Task: estimate the rev-vdW-DF2 result for Zr3HfSe2Te6 [P2/m] ((010) plane strained biaxially by +2.4%).
Answer: volume per atom 29.9 A^3/atom

Task: estimate the r2SCAN+rVV10+SOC result for BaAl2Ga2O7 [P63/m] (at 1.5 GPa).
Answer: orientationally averaged effective hole mass (harmonic average) 2.225 m₀

Q: What does WC give for LaLiCdAs2 [P3m1] (+0.75% biaxial strain in the (0001) plane)?
A: The electron band mass is 0.47 m₀.

Task: estimate the WC result for Ta7Ni [I4/mmm] (same cell size and shape as V7Ni).
Answer: reflectance at 589 nm 72.19 %, index of refraction at 589 nm 3.880, optical constant k at λ = 589 nm 5.657, index of refraction at 193 nm 2.363 and optical constant k at λ = 193 nm 2.816